{"formula": "the reaction MoCp(CO)(NO)* → MoCp(CO)* + NO* on Mo(110)", "xc": "harmonic transition-state theory on RPBE//rev-vdW-DF2", "remark": "close to its periodic image, so may depend on the cell's size; an earlier saddle may be higher", "log10 of the backward rate constant in site⁻¹ s⁻¹ at 300 °C and unit coverages": 13.0}
{"formula": "amorphous TiO2 with 4.1 OH/nm²", "case": "reaction O-H* + Ru(tmm)(CO)3 → O-Ru(CO)3(tmm·H)* (Ru(tmm)(CO)3 = tricarbonyl(trimethylenemethane)ruthenium) at a full inhibitor layer of pyridine (bound by pyridine + H* → C5H6N*; 1.4 per nm²), 1.46 nm² cell", "xc": "r2SCAN+rVV10", "remark": "not checked against measurements; one patch of a glass that a learned potential made; the reference layer relaxed to a lower form", "ΔE, separated reactants → adsorbed products [eV]": -0.50}
{"formula": "model 2 of an amorphous SiO2 film on amorphous InGaZnO4", "case": "O atom (bonded to 1 Si at 1.62 Å and 2 In at 2.25 to 2.32 Å; 4.1 Å from the defect's centre; 0.5 Å into the amorphous InGaZnO4 from the interface) at an O vacancy with added H (charge +1; 2.8 Å into the amorphous SiO2 from the interface) in a stack", "xc": "hybrid DFT (HSE06)", "remark": "one small model of the interface; atoms move off their sites", "ground-state intrinsic atomic orbital (IAO) charge on the oxygen atom [e]": -0.90}
{"formula": "the reaction CHCCH* → CHC* + CH* on Ru(10-11)", "xc": "optB88-vdW//rev-vdW-DF2", "remark": "not checked against measurements", "ΔE_rxn (species adsorbed separately) [eV]": -0.66}
{"formula": "H-terminated Si(001)-(2×1) under +1.5% biaxial strain", "case": "reaction PH3(g) + H* → PH2* + H2(g) (exchange with a surface group; the two bonds swap partners) at a surface Si atom, 2.44 nm² cell", "xc": "RPBE//r2SCAN+rVV10", "remark": "not checked against measurements", "adsorption energy before reaction (negative if bound) [eV]": 0.21, "reaction energy with both reactants and products at infinite separation [eV]": -0.06, "energy of the adsorbed products relative to the separated reactants, before desorption [eV]": -0.05, "ΔE_des of the gaseous product [eV]": -0.01}
{"formula": "amorphous InGaZnO4 quenched at 270 K/ps", "case": "hydroxyl's O at interstitial H (charge -1; with two electrons trapped on metals)", "xc": "r2SCAN ΔSCF", "remark": "a learned potential made the glass; without the cell's charged background, about 0.2 eV higher per unit of positive charge; some sites may ionize in a larger cell; some sites aren't minima in HSE06; most sites include a lasting rearrangement of the glass; most sites are probably less stable than at charge +1", "O 1s XPS binding-energy shift from the element's mean in the defect-free film (32-site average) [eV]": 1.16, "O 1s binding energy minus its mean over O atoms in the defect-free film, lowest of 32 sites [eV]": 0.00, "O 1s core-level binding energy shift relative to the O average in the defect-free film (maximum over 32 sites) [eV]": 2.09, "average O 1s BE shift for the 3 sites with 2 Ga and 1 Zn nearest neighbors (vs. the O mean in the defect-free film) [eV]": 1.87, "mean O 1s core-level binding-energy shift over the 4 sites bonded to 2 In (relative to the O mean in the defect-free film) [eV]": 0.33, "average O 1s BE shift for the 5 sites with 2 In and 1 Zn nearest neighbors (vs. the O mean in the defect-free film) [eV]": 0.95}
{"formula": "layered hexagonal (held flat) AlN with In on 8.33% of the cation sites", "case": "clamped to the wurtzite phase's (0001) plane at -3% biaxial strain, one quasi-random Al44In4N48 cell", "xc": "DFT (r2SCAN)", "remark": "not checked against measurements", "relative energy (wurtzite film = 0) [meV per formula unit]": 721.7}
{"formula": "amorphous HfO2 with 6.7 OH groups/nm²", "case": "surface Hf atom (bonded to 7 O, and to O of the adsorbate; 3.3 Å below the adsorbate-free surface's top heavy atom) beside reacted MeSO3H (split into CH3O3S (on Hf) and H (on O)), coverage 0.84 per nm²", "xc": "r2SCAN+rVV10", "remark": "one small patch, and a learned potential made the glass; other products may be lower", "shortest Hf-O bond distance [Å]": 2.07, "maximum Hf–O bond length [Å]": 2.47, "Hf–O(ads) bond length [Å]": 2.54}